First-principles data

When a neutral sulfur-on-gold antisite (S_Au) in AuCu₂AlS₄ [I4̄2m] (32 atoms per supercell, pure elements as reference) is calculated with r²SCAN, the formation energy is 1.35 eV.
When a (1 0 0)-oriented surface of SrAs [Immm] (film 11.4 angstroms in thickness) is calculated with HISS, the calculated smallest direct gap is 0.977 eV.
We ran r²SCAN on TiAg₃Zn₁₂ [P4/mmm] and found that its lattice constant a is 4.020 Å and its lattice constant c is 14.65 Å.
When a (112̄0)-oriented surface of Mg₄Pt₂GaSi [P6̄m2] (film 10.8 angstroms in thickness) is calculated with r²SCAN, the work function is 4.29 eV.
We ran HSE on RbAuSeS₂ [C2/c] and found that its formation energy is -0.51 eV/atom.
We ran r2SCAN+rVV10 on a tellurium-for-bromine substitution (Te_Br) (4-fold site) in CsLi₂Br₃ [P4̄m2] (1 in every 24 substituted) and found that its net spin moment of the cell is 1 μB and its largest spin moment on one atom is 0.494 μB.
When Pt₂Al₃ [P3̄m1] is calculated with rVV10, the density of states within about 0.4 eV of the Fermi level is 0.191 states/eV per atom.
When a (1 0 0)-oriented surface of RhPd₃ [I4/mmm] (film 5.8 angstroms in thickness) is calculated with HSE, the calculated band gap is 0.00 eV.
We ran MACE-MPA-0 (machine-learned potential) on a bismuth-for-antimony substitution (Bi_Sb) (8-fold site) in Ce₃TiSb₅ [P6₃/mcm] (1 in every 20 substituted) and found that its substitution energy is 0.49 eV.
We ran DD-r2SCANH on a selenium-for-oxygen substitution (Se_O) (site 1 of 2) in Ni₂InTaO₆ [R3] (1 in every 24 substituted) and found that its calculated widest gap near the Fermi level is 3.517 eV, its calculated gap between filled and empty levels is 3.517 eV, its net spin moment of the cell is 0.000 μB and its largest spin moment on one atom is 1.733 μB.
When a (1 0 0)-oriented surface of TiMo₆ [Fmmm] (film 6.3 angstroms in thickness) is calculated with GGA-PBEsol (remark: doubtful), the density of states within about 0.2 eV of the Fermi level is 1.369 states/eV per atom.
When Zr₃Au [P4/mmm] is calculated with BEEF-vdW, the density of states within about 0.4 eV of the Fermi level is 0.864 states/eV per atom.
We ran GGA-PBEsol on a (101) film of Zr6C2N (about 10 Å thick ({301} on the underlying tetragonal axes)) and found that its density of states within about 0.2 eV of the Fermi level is 0.761 states/eV per atom.
We ran r²SCAN on Co7Pt3 [C2/m] and found that its density of states within about 0.2 eV of the Fermi level is 0.753 states/eV per atom, its spin polarisation near the Fermi level is -67.41 %, its shear modulus (Hill average) is 95.03 GPa, its Young's modulus (Hill average) is 247.9 GPa, its largest spin moment on one atom is 2.131 μB and its Poisson's ratio (Hill average) is 0.304.
When a (0 1 0)-oriented surface of Ag₂ZnIn₂S₅ [Cm] (film 6.0 angstroms in thickness) is calculated with GGA-PBEsol, the ionization energy is 5.00 eV.
We ran rev-vdW-DF2 on a neutral missing tellurium atom (v_Te) (site 5 of 5) in a sheet of ordered Sb₂S₀.₅Te₂.₅ (periodic cell with 20 atoms) (remark: doubtful) and found that its electron affinity is 4.54 eV.